First-principles data

HSEsol predicts that Al2RaSe4 in P2/m, monoclinic has an E_form of -1.36 eV atom⁻¹.

r2SCAN+U predicts that SnCoKO4 in P2/m, monoclinic has an E_form of -1.67 eV atom⁻¹.

PBEsol gives CrBiSiO5 in C2/c, monoclinic an E_form of -2.06 eV atom⁻¹.

r²SCAN predicts that Fe6Mn2Nb4Y in P6/mmm, hexagonal has an E_form of 0.02 eV atom⁻¹.